{"formula": "CH₃C(CH₃)C(CH₃)CH₃(a) → CH₃C(CH₂)C(CH₃)CH₃(a) + H(a) on the Ru(101̄5) facet", "xc": "harmonic transition-state theory on rev-vdW-DF2", "remark": "this method missed its lab check on barriers", "log10(k_1/s⁻¹), forward step, T = 200 °C": 11.5, "log10(k_1/s⁻¹), forward step, T = 300 °C": 11.8, "log10(k_1/s⁻¹), forward step, T = 400 °C": 11.9, "log10 of the reverse reaction rate per site in s⁻¹ at unit coverages and 300 °C": 6.0, "log10 of the reactive sticking probability at 300 °C": 0.0}
{"formula": "SiHCl₂(a) → SiCl₂(a) + H(a) on the Mo(321) facet", "xc": "harmonic transition-state theory on optB88-vdW//rev-vdW-DF2", "remark": "the same calculation in rev-vdW-DF2 missed its lab check on barriers; a reactant or product has no intact minimum; further bonds break past the saddle", "log10(k_1/s⁻¹), forward step, T = 200 °C": 12.3, "log10(k_1/s⁻¹), forward step, T = 300 °C": 12.5, "log10(k_1/s⁻¹), forward step, T = 400 °C": 12.6}